{"formula": "O(2×2)/Ru(0001) surface with hcp-site O at 1/4 ML coverage", "case": "Cl atom (bonded to 3 Ru of the surface; one of 2 alike) of reacted SiCl4 (split into Cl2Si (on O and Ru) and 2 × Cl (on Ru)), adsorbed at an areal density of 0.99/nm²", "xc": "r²SCAN ΔSCF on r²SCAN+rVV10 geometries", "remark": "not checked against measurements; other products may be lower", "Cl 2p3/2 core-electron binding energy shift (ΔCEBE) relative to Cl bound to Si in an isolated SiCl₄ molecule once the adsorbate-free substrate's work function is added [eV]": -3.08, "initial-state contribution to the chlorine 2p3/2 chemical shift from chlorine bonded to silicon in SiCl₄ vapour, corrected by adding the adsorbate-free substrate's work function [eV]": 0.43, "final-state contribution to the Cl 2p3/2 core-level shift relative to Cl bonded to Si in gas-phase SiCl₄, with the work function of the adsorbate-free surface added [eV]": -3.51}
{"formula": "pristine p(2×2)-reconstructed Si(100) with buckled dimers", "case": "Cl atom (bonded to Si of the surface) of reacted TaCl5 (split into Cl4Ta (on Si) and Cl (on Si)), adsorbed at an areal density of 0.85/nm²", "xc": "HSE06 ΔSCF on r²SCAN+rVV10 geometries", "remark": "not checked against measurements; other products may be lower", "chemical shift ΔEb of the Cl 2p3/2 photoelectron line against its mean position for the different Ta-bonded Cl atoms in TaCl₅ vapour [eV]": -2.06}
{"formula": "clean RuAl(110) surface", "case": "Cl atom (bonded to Mo) of intact adsorbed MoOCl4, adsorbed at an areal density of 1.00/nm²", "xc": "RPBE ΔSCF on r²SCAN+rVV10 geometries", "remark": "not checked against measurements; at best metastable, as a reacted form is lower; a charge-transfer final state, so the main line may lie higher", "Cl 2p3/2 core-electron binding energy shift (ΔCEBE) relative to Cl bound to Mo in an isolated MoOCl₄ molecule once the adsorbate-free substrate's work function is added [eV]": -3.29}
{"formula": "bare (010) surface of NiSi (space group Pnma, b < a and b < c)", "case": "Cl atom (in Cl4Mo; bonded to Mo, and to Si of the surface; one of 2 alike) of reacted MoCl5 (split into Cl4Mo (on Ni and Si) and Cl (on Si)), adsorbed at an areal density of 0.89/nm²", "xc": "r²SCAN ΔSCF on r²SCAN+rVV10 geometries", "remark": "not checked against measurements; the thin slab distorts; the surface is metastable, as it has a lower form; other products may be lower", "Cl 2p3/2 core-electron binding energy shift (ΔCEBE) relative to Cl bound to H in an isolated HCl molecule once the adsorbate-free substrate's work function is added [eV]": -3.64, "initial-state contribution to the chlorine 2p3/2 chemical shift from chlorine bonded to hydrogen in HCl vapour, corrected by adding the adsorbate-free substrate's work function [eV]": 0.35, "final-state contribution to the Cl 2p3/2 core-level shift relative to Cl bonded to H in gas-phase HCl, with the work function of the adsorbate-free surface added [eV]": -3.99}
{"formula": "bare NiAl(110)", "case": "Cl atom (bonded to Al and 2 Ni of the surface) of reacted SnCl4 (split into Cl3Sn (on Al and Ni) and Cl (on Al and Ni)), coverage 1.08 per nm²", "xc": "RPBE ΔSCF on r²SCAN+rVV10 geometries", "remark": "not checked against measurements; other products may be lower", "Cl 2p3/2 core-electron binding energy shift (ΔCEBE) relative to Cl bound to Sn in an isolated SnCl₄ molecule once the adsorbate-free substrate's work function is added [eV]": -2.63}
{"formula": "bare amorphous InGaZnO₄ substrate", "case": "Cl atom (bonded to Zn, and to In of the surface) of intact adsorbed ZnCl2, adsorbed at an areal density of 0.86/nm²", "xc": "HSE06 ΔSCF on r²SCAN+rVV10 geometries", "remark": "not checked against measurements; one small patch, and a learned potential made the glass", "chemical shift ΔEb of the chlorine 2p3/2 binding energy relative to chlorine bonded to zinc in ZnCl₂ vapour [eV]": -1.42}
{"formula": "α-cristobalite SiO2(101) with 4.9 single silanols per nm²", "case": "Cl atom (in Cl2H2HfN; bonded to Hf; one of 2 alike) of the adsorbed product of the step O-HfCl3* + NH3 → O-HfCl2(NH2)* + HCl (earlier: HfCl4 binds at O-H and loses Cl as HCl), coverage 0.61 per nm²", "xc": "r²SCAN ΔSCF on r²SCAN+rVV10 geometries", "remark": "not checked against measurements; the product may have lower forms", "chemical shift ΔEb of the chlorine 2p3/2 binding energy relative to chlorine bonded to hafnium in HfCl₄ vapour [eV]": -1.36, "initial-state contribution to the Cl 2p3/2 core-level shift relative to Cl bonded to Hf in gas-phase HfCl₄ [eV]": -0.85, "electronic relaxation part of the chlorine 2p3/2 XPS shift, referenced to Cl attached to Hf in HfCl₄ vapour [eV]": -0.51}
{"formula": "hydroxylated monoclinic HfO2(-111), with 2.3 terminal OH and 2.3 bridging OH per nm²", "case": "Cl atom (bonded to Si, and to Hf of the surface; Cl-Si 2.14 Å, Cl-surface Hf 2.99 Å) of intact adsorbed SiCl4, coverage 0.76 per nm²", "xc": "r²SCAN ΔSCF on r²SCAN+rVV10 geometries", "remark": "not checked against measurements; at best metastable, as a reacted form is lower", "chemical shift ΔEb of the chlorine 2p3/2 binding energy relative to chlorine bonded to silicon in SiCl₄ vapour [eV]": -1.79, "initial-state contribution to the Cl 2p3/2 core-level shift relative to Cl bonded to Si in gas-phase SiCl₄ [eV]": -0.34, "electronic relaxation part of the chlorine 2p3/2 XPS shift, referenced to Cl attached to Si in SiCl₄ vapour [eV]": -1.45}
{"formula": "clean (1̄11) face of ZrO₂ in the monoclinic phase", "case": "Cl atom (in Cl3Hf; bonded to Hf) of the adsorbed product of the step HfCl4 → HfCl3* + Cl*, adsorbed at an areal density of 0.75/nm²", "xc": "r²SCAN ΔSCF on r²SCAN+rVV10 geometries", "remark": "not checked against measurements; the product may have lower forms", "chemical shift ΔEb of the chlorine 2p3/2 binding energy relative to chlorine bonded to hafnium in HfCl₄ vapour [eV]": -1.72, "initial-state contribution to the Cl 2p3/2 core-level shift relative to Cl bonded to Hf in gas-phase HfCl₄ [eV]": -0.71, "electronic relaxation part of the chlorine 2p3/2 XPS shift, referenced to Cl attached to Hf in HfCl₄ vapour [eV]": -1.01}
{"formula": "bare TiN(100)", "case": "Cl atom (bonded to Ti of the surface) of reacted SiMe3Cl (split into C3H9Si (on N and Ti) and Cl (on Ti)), coverage 0.86 per nm²", "xc": "RPBE ΔSCF on r²SCAN+rVV10 geometries", "remark": "not checked against measurements; other products may be lower", "core-level Cl 2p3/2 binding-energy shift (relative to Cl bonded to Si in gaseous SiMe3Cl, after adding the adsorbate-free surface's work function) [eV]": -4.44}
{"formula": "clean Co(0001)", "case": "Cl atom (bonded to 3 Co of the surface) of reacted MoCl5 (split into Cl4Mo (on Co) and Cl (on Co)), adsorbed at an areal density of 1.19/nm²", "xc": "RPBE ΔSCF on r²SCAN+rVV10 geometries", "remark": "not checked against measurements; other products may be lower", "Cl 2p3/2 core-electron binding energy shift (ΔCEBE) relative to Cl bound to H in an isolated HCl molecule once the adsorbate-free substrate's work function is added [eV]": -4.06}
{"formula": "clean Ir(111)", "case": "Cl atom (in Cl2Si; bonded to Si) of reacted Si2Cl6 (split into Cl2Si (on Ir), Cl3Si (on Ir) and Cl (on Ir)), adsorbed at an areal density of 0.98/nm²", "xc": "PBEsol ΔSCF on r²SCAN+rVV10 geometries", "remark": "not checked against measurements; other products may be lower", "Cl 2p3/2 core-electron binding energy shift (ΔCEBE) relative to Cl bound to Si in an isolated Si₂Cl₆ molecule once the adsorbate-free substrate's work function is added [eV]": -1.93}